First-principles data

Within r2SCAN+D4, AsB<sub>5</sub>N<sub>2</sub>P<sub>2</sub> (Imm2) is found to have an atomic volume of 9 Å³ per atom.
Within PET-OMAD-S (machine-learned potential), Al<sub>5</sub>N<sub>2</sub>P<sub>3</sub> (R3m) (-0.8% axial strain in the [11-20] direction) is found to have a total energy per atom referenced to zero strain of 0.356 meV/atom and an axial stress under uniaxial loading (tensile positive) of -0.882 GPa.
ordered Mg<sub>0.5</sub>Cd<sub>0.5</sub>Se (P-4m2) (same cell size and shape as MgCdS<sub>2</sub>) was studied in DFT-PBEsol, where its computed bandgap equals 1.8 eV.
Within mBEEF, AuCuO<sub>4</sub>Sr<sub>2</sub> (P4/mmm) (remark: doubtful: the cell isn't fully relaxed) is found to have a total magnetic moment per atom of 0.0 Bohr magnetons per atom.
Within DFT-r2SCAN, AsBaBiOSr<sub>3</sub> (I4mm) is found to have an atomic volume of 31 Å³ per atom.
Within vdW-DF-C09, CdMg<sub>2</sub>SSe<sub>3</sub>Zn (Cm) is found to have an E<sub>form</sub> of -1.0 eV/atom.
Within DFT-PBEsol, BaNiO3 (P63mc) (under biaxial strain of +2% in the (0001) plane, other dimensions fixed) is found to have a lowest zone-centre optic mode frequency (negative when imaginary) of 55.29 cm-1.
Ag<sub>7</sub>Co (I4/mmm) was studied in optB86b-vdW (remark: not the ground state; doubtful: it includes the strain energy of another functional's geometry), where its E<sub>form</sub> equals 0.2 eV/atom.
Within DFT-PBEsol, Ba<sub>2</sub>BrP (R-3m) is found to have a compression modulus of 32 GPa.
ordered InP<sub>0.5</sub>As<sub>0.5</sub> (R3m) (under biaxial strain of +2% in the (0001) plane) was studied in DFT-HSE06, where its computed bandgap equals 0.6 eV.
Br<sub>4</sub>Cs<sub>2</sub>I<sub>2</sub>Th (C2/m) was studied in PET-OMat-S (machine-learned potential), where its E<sub>form</sub> equals -1.9 eV/atom.
spinel CdGa<sub>2</sub>O<sub>4</sub> (Fd-3m) was studied in DFT-r2SCAN, where its atomic volume equals 11 Å³ per atom.
Y2SiGe (Amm2) was studied in HSEsol, where its N(E) within ~0.4 eV of E<sub>F</sub> equals 0.404 states/eV per atom, its highest Γ-point phonon frequency of the simulation cell equals 313.5 cm-1 and its ΔH<sub>mix</sub> relative to YSi (Cmcm) and YGe (Cmcm) equals 6.253 meV/atom.
PtTe<sub>2</sub> (P-3m1) (under biaxial strain of -0.8% in the (0001) plane) was studied in DFT-PBEsol (remark: doubtful: it relaxed to a cell whose proportions differ from the given one's by over 8%), where its lowest zone-centre optic mode frequency (negative when imaginary) equals 107.2 cm-1.
AlCu<sub>2</sub>Pt<sub>2</sub> (I4/mmm) was studied in DFT (LDA), where its N(E) within ~0.2 eV of E<sub>F</sub> equals 0.215 states/eV per atom.
Within DFT-r2SCAN, CdCuPt<sub>2</sub> (P4mm) is found to have a N(E) within ~0.2 eV of E<sub>F</sub> of 0.439 states/eV per atom, an avg. Fermi velocity v<sub>F</sub> of 7.455 10⁵ m/s, a Drude plasma energy ħω_p averaged over directions of 6.635 eV, an unscreened plasma energy in the basal plane of 6.979 eV, a Drude ħω_p (c-axis component) of 5.886 eV and a directionally averaged resistivity–mean free path product of 8.754 10⁻¹⁶ Ω m².